Computed values

According to r²SCAN, Cr migration by the interstitial mechanism in theta-Al2O3 (C2/m) (path: the lowest for long-range travel along one line, charge 0) (remark: a rival form or path lies close; the supercell may bias an open shell's anisotropy; not checked against measurements) has a lowest principal value of the saddle's elastic dipole less the ground state's orientation average (positive if it expands the crystal) of -1.6 eV, a middle principal value of the saddle's elastic dipole less the ground state's orientation average (positive if it expands the crystal) of -0.4 eV and a highest principal value of the saddle's elastic dipole less the ground state's orientation average (positive if it expands the crystal) of 1.4 eV.
According to GGA-PBEsol, diffusion of interstitial potassium in argutite (GeO₂) (path: the lowest for long-range travel along one line, charge +1) (remark: not checked against measurements) has a lowest principal value of the saddle's elastic dipole less the ground state's orientation average (positive if it expands the crystal) of -0.3 eV, a middle principal value of the saddle's elastic dipole less the ground state's orientation average (positive if it expands the crystal) of 1.9 eV and a highest principal value of the saddle's elastic dipole less the ground state's orientation average (positive if it expands the crystal) of 3.3 eV.
At the r²SCAN level, Ti migration by the interstitial mechanism in wurtzite BeO (P63mc) (path: the lowest for long-range travel within one plane, charge +2) (remark: the supercell may bias an open shell's anisotropy; not checked against measurements) shows a lowest principal value of the saddle's elastic dipole less the ground state's orientation average (positive if it expands the crystal) of -8.3 eV, a middle principal value of the saddle's elastic dipole less the ground state's orientation average (positive if it expands the crystal) of -0.6 eV and a highest principal value of the saddle's elastic dipole less the ground state's orientation average (positive if it expands the crystal) of 6.5 eV.
According to HSE, Fe migration by the interstitial mechanism in MgO (Fm-3m) (path: the lowest for long-range travel, charge +2) (remark: a rival form or path lies close; the supercell may bias an open shell's anisotropy; not checked against measurements) has a lowest principal value of the saddle's elastic dipole less the ground state's orientation average (positive if it expands the crystal) of -8.0 eV, a middle principal value of the saddle's elastic dipole less the ground state's orientation average (positive if it expands the crystal) of 4.5 eV and a highest principal value of the saddle's elastic dipole less the ground state's orientation average (positive if it expands the crystal) of 5.5 eV.
According to r²SCAN, diffusion of interstitial aluminum in alpha-CaF₂ (path: the lowest for long-range travel, charge +1) (remark: a rival form or path lies close; not checked against measurements) has a lowest principal value of the saddle's elastic dipole less the ground state's orientation average (positive if it expands the crystal) of -3.5 eV, a middle principal value of the saddle's elastic dipole less the ground state's orientation average (positive if it expands the crystal) of -2.7 eV and a highest principal value of the saddle's elastic dipole less the ground state's orientation average (positive if it expands the crystal) of 11.6 eV.